Calculated properties

LaSn3P4 (Pm-3m) was studied in DFT-LDA, where its heat of formation equals -0.32 eV/atom.

SiS₂F₅ (C2/m) was studied in HSE06+D3(BJ), where its heat of formation equals -2.14 eV/atom.

Sr4SbTe2Cl (I4/mmm) was studied in HSE06 hybrid DFT, where its heat of formation equals -1.84 eV/atom.

Sr₆Te₂S₃Se (C2) was studied in HSE06 hybrid DFT, where its heat of formation equals -2.14 eV/atom.

Within DFT-LDA, MgCd₂STe₂ (Cm) is found to have a heat of formation of -0.64 eV/atom.

TiTaPtAl₃ intermetallic (Amm2) was studied in DFT (PBEsol), where its heat of formation equals -0.55 eV/atom.

ordered CaMgSe₁.₅S₀.₅ (Amm2) was studied in r2SCAN meta-GGA, where its heat of formation equals -1.85 eV/atom.

Pd₅In intermetallic (P4/mmm) was studied in HSE06 hybrid DFT, where its heat of formation equals -0.33 eV/atom.

NaLaSeS (C2/m) was studied in PET-OMat-S (machine-learned potential), where its heat of formation equals -1.81 eV/atom.

Ag₂Al intermetallic (C2/c) was studied in HSE06 hybrid DFT (remark: doubtful: it includes the strain energy of another functional's geometry), where its heat of formation equals -0.06 eV/atom.

Within r2SCAN+D3(BJ)-ATM, TaPt₂Se₂S₃Te (Cm) is found to have a heat of formation of -0.59 eV/atom.

gadolinium tin carbide (GdSnC) (P4/nmm) was studied in MACE-MPA-0 (machine-learned potential), where its heat of formation equals 0.26 eV/atom.